DFT results

Mo<sub>3</sub>Fe<sub>3</sub>SiP<sub>2</sub> [P-62m, #189]
functional: DFT (r2SCAN)
density ρ: 8.05 g/cc
signed distance to the hull of all other phases (positive above): 57 meV per atom
crystal binding energy relative to isolated atoms: 5.08 eV/atom
DOS at E<sub>F</sub>: 0.67 per eV per atom

Co5Ni2Pt5 [P-1]
functional: DFT (r2SCAN)
E<sub>form</sub>: -0.12 eV/atom